1T-hafnium(IV) sulfide, Hf-site P (P_Hf) by HSE06 (remark: this charge state isn't settled) => distance from the P atom to its nearest neighbour, S (charge +1) 2.26 Å, displacement of the P atom from the lattice site (charge +1) 0.00 Å, distance from the P atom to its nearest neighbour, S (charge -1) 2.40 Å, displacement of the P atom from the lattice site (charge -1) 0.01 Å